First-principles data

Within LAK on r2SCAN geometries, an O atom (bonded to 1 In and 3 Zn; 3.95 Å from the defect) at interstitial H (charge -1; as a hydroxyl; nearest metals Zn at 2.4 Å, Zn at 2.4 Å, Ga at 2.5 Å, In at 2.9 Å and Ga at 2.9 Å) in a-InGaZnO₄ at a low density of 5.53 g/cm³ (remark: such values missed their lab check; a learned potential made the glass; metals trap two of the electrons, and in HSE06 such forms are almost never as stable as charge +1; includes a lasting rearrangement of the glass; the sign means little, as η is near 1) is found to have a ¹⁷O quadrupolar coupling constant C_Q of 2.20 MHz.